First-principles data

r2SCAN meta-GGA run on Ce₂Si₇ (Cmmm, no. 65) (remark: metallic, and in good metals electrons carry most of the heat) finished: ratio of bulk modulus to shear modulus = 1.55, longitudinal wave speed c_L = 6.02 km s⁻¹, shear-wave speed c_s = 3.54 km s⁻¹, average sound velocity = 3.92 km s⁻¹, Debye temperature = 452 K, minimum lattice thermal conductivity = 1.1 W/m-K
r2SCAN+U run on BaCo(SeO₃)₂ (C2/c, no. 15) finished: ratio of bulk modulus to shear modulus = 2.16, longitudinal wave speed c_L = 3.96 km s⁻¹, shear-wave speed c_s = 2.12 km s⁻¹, average sound velocity = 2.37 km s⁻¹, Debye temperature = 276 K, minimum lattice thermal conductivity = 0.70 W/m-K
r2SCAN+rVV10 run on Sr₅Sb₃O (I4/mcm, no. 140) finished: ratio of bulk modulus to shear modulus = 1.34, longitudinal wave speed c_L = 3.97 km s⁻¹, shear-wave speed c_s = 2.43 km s⁻¹, average sound velocity = 2.68 km s⁻¹, Debye temperature = 252 K, minimum lattice thermal conductivity = 0.49 W/m-K
r2SCAN meta-GGA run on Zr₂TaGe₂ (P4/mbm, no. 127) (remark: metallic, and in good metals electrons carry most of the heat) finished: ratio of bulk modulus to shear modulus = 1.55, longitudinal wave speed c_L = 5.62 km s⁻¹, shear-wave speed c_s = 3.31 km s⁻¹, average sound velocity = 3.67 km s⁻¹, Debye temperature = 414 K, minimum lattice thermal conductivity = 0.98 W/m-K
r2SCAN meta-GGA run on Pt₄B (R-3m, no. 166) (remark: metallic, and in good metals electrons carry most of the heat) finished: ratio of bulk modulus to shear modulus = 4.57, longitudinal wave speed c_L = 4.12 km s⁻¹, shear-wave speed c_s = 1.70 km s⁻¹, average sound velocity = 1.92 km s⁻¹, Debye temperature = 236 K, minimum lattice thermal conductivity = 0.71 W/m-K
r2SCAN meta-GGA run on VFeCo₄Ga₂ (R-3m, no. 166) (remark: metallic, and in good metals electrons carry most of the heat) finished: ratio of bulk modulus to shear modulus = 1.92, longitudinal wave speed c_L = 6.22 km s⁻¹, shear-wave speed c_s = 3.45 km s⁻¹, average sound velocity = 3.84 km s⁻¹, Debye temperature = 504 K, minimum lattice thermal conductivity = 1.4 W/m-K
r2SCAN meta-GGA run on ordered Al₂CSe₀.₅S₀.₅ (I-4, no. 82) finished: ratio of bulk modulus to shear modulus = 1.62, longitudinal wave speed c_L = 8.12 km s⁻¹, shear-wave speed c_s = 4.73 km s⁻¹, average sound velocity = 5.25 km s⁻¹, Debye temperature = 622 K, minimum lattice thermal conductivity = 1.6 W/m-K
r2SCAN meta-GGA run on Zr₂Co₂Ag (P4/mbm, no. 127) (remark: metallic, and in good metals electrons carry most of the heat) finished: ratio of bulk modulus to shear modulus = 2.27, longitudinal wave speed c_L = 5.00 km s⁻¹, shear-wave speed c_s = 2.63 km s⁻¹, average sound velocity = 2.94 km s⁻¹, Debye temperature = 343 K, minimum lattice thermal conductivity = 0.87 W/m-K